DFT results

| Crystal | Symmetry | Case | Theory | Remark | Result |
|---|---|---|---|---|---|
| cubic SrMoF6 | Fm-3m | - | DFT-PBEsol | - | electron spin polarization in an energy window around EF 100 %; maximum site-projected spin moment 1.234 Bohr magnetons |
| TaRu2Fe | Fm-3m | - | DFT (r2SCAN) | - | electron spin polarization in an energy window around EF -32.23 %; maximum site-projected spin moment 3.429 Bohr magnetons |
| hexagonal Sc3Ir2CoSn3 | P-62m | Nb_Sc, 1-in-9 replacement | HSE03 | - | electron spin polarization in an energy window around EF 28.44 % |
| hexagonal Ni3In | - | Ca_In, 1-in-6 replacement | hybrid DFT (HSE06) | doubtful: the average over energy may be far from the value at the Fermi level itself, and can even change the other way | electron spin polarization in an energy window around EF -28.44 % |
| Heusler FeCo2Ge | Fm-3m | - | DFT-PBEsol | doubtful | electron spin polarization in an energy window around EF -66.27 % |
| RuIr2Co2 | - | film, in (0001) orientation,, film thickness ~10 Å, plane indexed on the ordered lattice, Rh replacing the outermost Ir atoms | DFT-PBEsol | - | electron spin polarization in an energy window around EF -23.50 %; maximum site-projected spin moment 1.645 Bohr magnetons |
| CeCu2In | Fm-3m | Au substituting for Cu, 1 in 16 | DFT (r2SCAN) | doubtful | electron spin polarization in an energy window around EF 55.80 %; total spin moment ms of the cell 6.615 Bohr magnetons; maximum site-projected spin moment 0.803 Bohr magnetons |
| MgMoF6 | R-3 | In substituting for Mo, 1 in 4 | DFT (r2SCAN) | - | electron spin polarization in an energy window around EF 100 %; total spin moment ms of the cell 5 Bohr magnetons; maximum site-projected spin moment 1.441 Bohr magnetons |
| NiPt | - | film, in (001) orientation,, thickness of about 8 Å, with substitution of the outermost Ni by Ru | DFT-PBEsol | - | electron spin polarization in an energy window around EF 0.97 %; maximum site-projected spin moment 0.641 Bohr magnetons |
| trigonal CoAl5 | P-3m1 | (11-20) facet, 8.4 Å thick film | DFT-PBEsol | - | electron spin polarization in an energy window around EF -26.43 %; maximum site-projected spin moment 0.911 Bohr magnetons |
| tetragonal MnAu3 | I4/mmm | (100) facet, 6.0 Å thick film | DFT-PBEsol | doubtful | electron spin polarization in an energy window around EF -27.62 % |
| rhombohedral LaNiO3 | - | Na_La, 1-in-8 replacement | DFT-PBEsol | - | electron spin polarization in an energy window around EF -6.34 % |
| tetragonal Ca2CuFeO3Se | P4/nmm | (100) facet, 5.7 Å thick film | DFT (r2SCAN) | doubtful | electron spin polarization in an energy window around EF -65.23 % |
| AuCu3 | P63/mmc | Mn substituting for Cu, 1 in 18 | r2SCAN+rVV10 | - | electron spin polarization in an energy window around EF -3.95 %; total spin moment ms of the cell 4.231 Bohr magnetons; maximum site-projected spin moment 4.130 Bohr magnetons |
| tetragonal Ir3Co4Pt | P4mm | (110) facet, 3.7 Å thick film | DFT (r2SCAN) | - | electron spin polarization in an energy window around EF -15.86 %; maximum site-projected spin moment 2.190 Bohr magnetons |
| ScZnVO4 | Imma | neutral Sc-on-V antisite, 28-atom cell | DFT (r2SCAN) | - | electron spin polarization in an energy window around EF 99.97 %; total spin moment ms of the cell 6 Bohr magnetons; maximum site-projected spin moment 1.608 Bohr magnetons |
| orthorhombic URuSi | Pnma | Lu_U, 1-in-8 replacement | N12 | - | electron spin polarization in an energy window around EF 24.02 %; total spin moment ms of the cell 8.124 Bohr magnetons; maximum site-projected spin moment 1.568 Bohr magnetons |
| FePtPdNi5 | Amm2 | Au substituting for Pt, 1 in 4 | DFT-PBEsol | doubtful: the average over energy may be far from the value at the Fermi level itself, and can even change the other way | electron spin polarization in an energy window around EF -49.62 % |
| triclinic CrSi4P4 | P1 | Se_P (site 1 of 4), 1-in-16 replacement | DFT-PBEsol | doubtful: the average over energy may be far from the value at the Fermi level itself, and can even change the other way | electron spin polarization in an energy window around EF -78.77 % |
| trigonal NiAl | P-3m1 | Ga_Al (next to 9 Al and 3 Ni), 1-in-27 replacement | DFT (r2SCAN) | doubtful | electron spin polarization in an energy window around EF -38.38 %; maximum site-projected spin moment 0.885 Bohr magnetons |
| hexagonal MnPt3 | P63/mmc | (0001) facet, 11.2 Å thick film | GAM | doubtful | electron spin polarization in an energy window around EF 4.14 % |
| Au5Ag2Zn5 | C2/m | Co substituting for Au (next to 4 Ag, 2 Au and 6 Zn), 1 in 15 | DFT-PBEsol | - | electron spin polarization in an energy window around EF -10.04 %; total spin moment ms of the cell 0.758 Bohr magnetons; maximum site-projected spin moment 0.857 Bohr magnetons |
| hexagonal TaFeB4 | P6/mmm | (11-20) facet, 7.7 Å thick film | DFT (r2SCAN) | - | electron spin polarization in an energy window around EF -21.22 %; maximum site-projected spin moment 2.128 Bohr magnetons |
| hexagonal Mg2FeGa3 | P63/mmc | (10-10) facet, 13.5 Å thick film | HSE03 | doubtful | electron spin polarization in an energy window around EF -5.79 % |